crystal, symmetry, case, method, remark, result
HfSnPtS6, P312, -, HISS, -, me* 0.91 m0
TiIn, Pmma, -, r2SCAN meta-GGA, -, density of states within about 0.2 eV of the Fermi energy 0.985 states/eV per atom
Sc4Ru3Ga, R-3m, "(10-10) surface, 3.9 Å film", HSEsol, -, computed band gap Eg 0.00 eV
CsRbHCl, R3m, "(11-20) surface, 4.5 Å film", HSE12s, -, ionisation energy 4.37 eV
CrFeRh14, P4/mmm, "neutral Rh vacancy (site 2 of 5), 32-atom cell", r2SCAN meta-GGA, doubtful, cell spin magnetic moment 8.471 μ_B
Na2HgF4, C2/m, -, HSE06 hybrid DFT, -, computed minimum direct band gap 4.530 eV
LiYI2Br2, P2/m, -, rev-vdW-DF2, -, LiYI4–LiYBr4 mixing energy (P2/m endmembers as reference) 3.758 meV atom⁻¹
FeRhPdZn(110) slab, F-43m, 6.3 Å thick layer, r2SCAN+rVV10, -, work function 4.74 eV
chalcopyrite ZnSiAs2, I-42d, "Te_Si center, sublattice concentration 1/10", r2SCAN meta-GGA, -, lattice parameter a 5.636 angstrom; c-axis lattice parameter 11.10 angstrom; average of the 4 shortest interatomic distances from the doping site 2.759 angstrom; relative change in mean atomic volume 2.735 %
CsCdZn3As3, Pmm2, -, PBE0, -, computed largest Eg near the Fermi energy 1.270 eV; computed energy of the lowest unoccupied state relative to the highest occupied state 1.270 eV
PtSiS, Pca21, "(100) surface, 5.8 Å film", DFT (PBEsol), doubtful, computed minimum direct band gap 1.805 eV
Hf6MnZn5(001) slab, Immm, 20.5 Å thick layer, r2SCAN meta-GGA, -, work function 4.42 eV
ordered CaAl0.5Ga3.5, C222, -, MS-PBEl, doubtful: it includes the strain energy of another functional's geometry, CaAl4–CaGa4 mixing energy (I4/mmm endmembers as reference) -9.352 meV atom⁻¹
Mn2CrCGe, I4/mcm, -, r2SCAN meta-GGA, -, density of states within about 0.2 eV of the Fermi energy 0.612 states/eV per atom; spin polarization near the Fermi level 15.42 %; maximum spin magnetic moment on a single atom 2.053 μ_B
Cr3Si, Pm-3n, "Pt substituting for Si, 1 in 8", GAM, -, density of states within about 0.4 eV of the Fermi energy 0.756 states/eV per atom
Na2GeO3, Cm, "neutral V_Na center, 36-atom host supercell", GAM, -, cell spin magnetic moment 1 μ_B; maximum spin magnetic moment on a single atom 0.209 μ_B